crystal; symmetry; system; theory; remark; result; experimental value
FePd3; R-3m; -; HSE06; doubtful: the cells may be in different spin or electronic states, so their differences needn't come from the stated change; net spin moment 1.05 μ_B/atom; FePd3 (Cu3Au type (L1_2), Pm-3m): saturation moment per atom = 0.975 μB
Ag3Mg; C2/m; neutral missing Ag atom (v(Ag)) (site 1 of 3), supercell size: 32 atoms, chemical potential limit: Ag-rich; HSE06; doubtful: it includes the strain energy of another functional's geometry; E_f 0.84 eV; -
RuZr4; R-3m; -; PET-OMAD-S (machine-learned potential); -; E_f -0.26 eV/atom; -
MgV2O4; P3m1; -; MS0; doubtful: the cell isn't fully relaxed; E_f -2.77 eV/atom; -
zircon-type lutetium orthovanadate; I41/amd; Ir-on-vanadium substitution (Ir(V)), 1 of 6 replaced; r²SCAN+D3(BJ); -; energy of substitution 9.09 eV; -
Al3B5N5P3; Cm; -; rVV10; without LO-TO splitting; ω_max(Γ) 1286 cm⁻¹; -
Ag2CoAlF7; Imma; -; r²SCAN+rVV10; -; highest spin magnetic moment among all atomic sites 2.697 μ_B; -
In5NAs3Sb; R3m; Se substituting for Sb, 1 in 4; PBEsol; -; energy of substitution -1.01 eV; -
As6Ga5In2Sb; R3m; neutral Ga-on-In antisite defect (Ga(In)) (next to 4 As), 42-site supercell; r2SCAN; -; "average outward movement of the atoms coordinating the defect site -0.138 angstrom; largest displacement of a host atom 0.156 angstrom"; -
Ge3IrSr; I4mm; (100)-oriented surface, t_film = 11.1 Å; HSE06; -; calculated band gap 0.00 eV; -
BaBiFS2; P4/nmm; (101)-oriented surface, t_film = 11.8 Å; r²SCAN+SOC; -; ionisation energy 4.25 eV; -
CaGe2LaPd4; P-6m2; (11-20)-oriented surface, t_film = 8.7 Å; r2SCAN; -; specific surface energy 1.14 J/m^2; -
TaWMoP3; Pmm2; neutral W vacancy (site 1 of 2), 48-atom cell, from the pure elements; PBEsol; -; E_f 1.66 eV; -
Cu2PSe4; I-42m; (101)-oriented surface, t_film = 9.7 Å; optB86b-vdW; -; electronic DOS in a window of about ±0.2 eV centered on the Fermi energy 0.813 states/eV per atom; -
FeO8PtSr4; Cmmm; -; PBEsol; -; average volume per atom 13.3 Å^3/atom; -
Al2As4In3Sb; Imm2; -; HSE06; -; calculated minimum vertical band gap 0.893 eV; -
K2NiF4-type CrO4Sr2; -; -; PBEsol; -; E_f -2.64 eV/atom; -
HfN8O4Zr7; Imm2; -; MACE-MPA-0+D3(BJ) (machine-learned potential); -; average volume per atom 17.9 Å^3/atom; -
D022 vanadium trialuminide; I4/mmm; -; r²SCAN+rVV10; -; electronic DOS in a window of about ±0.4 eV centered on the Fermi energy 0.248 states/eV per atom; -
ordered Mg0.5Zn2.5Hf2; P4/mmm; -; r2SCAN; -; E_f -0.18 eV/atom; -
copper metasilicate (CuSiO3); Pmma; As-on-O substitution (As(O)) (2-fold site), 1 of 24 replaced; r²SCAN+rVV10; not the ground state; energy of substitution 6.08 eV; -
Al3In3Se2Te4; Cm; -; HSEsol; -; calculated band gap 1.83 eV; -
CoGaPtTi; -; (100) film, ~10 Å thick, outermost Ga replaced by In; r2SCAN; -; work function 4.33 eV; -
Ag3Cu2; P4/mmm; -; r2SCAN; -; electronic DOS in a window of about ±0.4 eV centered on the Fermi energy 0.276 states/eV per atom; -